DFT results

We ran RPBE on V$_{3}$O$_{2}$F$_{4}$ [Pmn2$_{1}$] (remark: doubtful: it includes the strain energy of another functional's geometry) and found that its formation energy is -2.59 eV per atom.

When Au$_{2}$SnPSb [Amm2] is calculated with r2SCAN (remark: doubtful: it includes the strain energy of another functional's geometry), the formation energy is 0.08 eV per atom.

We ran PET-MAD-S 1.6 (machine-learned potential) on ordered ZrSi$_{1.5}$Ge$_{2.5}$ [R3m] and found that its formation energy is 0.14 eV per atom.

We ran SevenNet-l3i5 (machine-learned potential) on InBiOTe [P4/nmm] and found that its formation energy is -0.54 eV per atom.

We ran PBEsol on Ta3NbO10 [P4mm] and found that its formation energy is -2.72 eV per atom.

When the lanthanum ruthenium aluminum oxide La$_{2}$RuAlO$_{6}$ [P4/mmm] is calculated with PBEsol, the formation energy is -2.76 eV per atom.

We ran r2SCAN on Mg2HfTiO6 [Fm-3m] and found that its formation energy is -2.84 eV per atom.

We ran r2SCAN on Rb2Al2SO3 [R-3m] (remark: doubtful: it includes the strain energy of another functional's geometry) and found that its formation energy is -2.47 eV per atom.

When Bi2S2ICl [Pmn21] is calculated with r2SCAN+D3(BJ), the formation energy is -0.74 eV per atom.

We ran LDA on HfPtTe4 [P2/m] (remark: doubtful: it includes the strain energy of another functional's geometry) and found that its formation energy is -0.46 eV per atom.

When PbSn$_{4}$S$_{2}$Te$_{3}$ [I4mm] is calculated with PET-MAD-S 1.6 (machine-learned potential), the formation energy is -0.34 eV per atom.

We ran rVV10 on AlB$_{2}$P$_{3}$ [Amm2] and found that its formation energy is 0.05 eV per atom.